Computed values

PBEsol run on tetragonal (P42/nmc) ZrO2 with Ge on 9.38% of the cation sites, stress-free, one quasi-random Zr29Ge3O64 cell (remark: the same calculation in r2SCAN+rVV10 missed its lab check; the polar phase is strongly distorted) finished: energy relative to the polar Pca21 phase = -31.2 meV per formula unit
PBEsol run on antipolar orthorhombic (Pbca) HfO2 with Zr on 50% of the cation sites, with the dopants filling adjacent cation planes in turn, normal to the polar phase's a axis, σ = 0, Hf16Zr16O64 supercell (remark: not checked against measurements) finished: energy relative to the polar Pca21 phase = -14.1 meV per formula unit
r2SCAN run on nonpolar o-HfO2 (Pbcn) with a cation-site Si fraction of 3.12% and uncompensated vacancies on 1.56% of the O sites, fully relaxed, single Hf31SiO63 SQS (remark: not checked against measurements) finished: energy relative to the polar Pca21 phase = 30.9 meV per formula unit
HSE06 on r²SCAN+rVV10 geometries run on non-polar orthorhombic (Pbcn) HfO2 with Mg on 6.25% of the cation sites and compensating vacancies on 3.12% of the O sites, stress-free, one quasi-random Hf30Mg2O62 cell (remark: not checked against measurements) finished: energy relative to the polar Pca21 phase = 41.6 meV per formula unit
r²SCAN+rVV10 run on Nb/N co-doped ZrO2 (antipolar o-phase, Pbca, 3.12% Nb on cation sites, 1.56% N on anion sites), fully relaxed, single Zr31NbO63N SQS (remark: not checked against measurements) finished: energy relative to the polar Pca21 phase = -11.5 meV per formula unit
LDA run on m-phase ZrO2 (P21/c) containing yttrium at 6.25% and niobium at 6.25% of all cations, fully relaxed, single Zr28Y2Nb2O64 SQS (remark: not checked against measurements) finished: energy relative to the polar Pca21 phase = -33.2 meV per formula unit
HSE06 on r²SCAN+rVV10 geometries run on Sc:HfO2, monoclinic P21/c, with Sc on 6.25% of cation sites, compensating V_O on 1.56% and uncompensated V_O on 3.12% of O sites, fully relaxed, single Hf30Sc2O61 SQS (remark: not checked against measurements) finished: energy relative to the polar Pca21 phase = -57.6 meV per formula unit
PBEsol run on ZrO2:Pb (6.25 cat%) in the monoclinic P21/c phase with compensating V_O on 3.12% of sites, fully relaxed, single Zr30Pb2O62 SQS (remark: not checked against measurements) finished: energy relative to the polar Pca21 phase = -17.6 meV per formula unit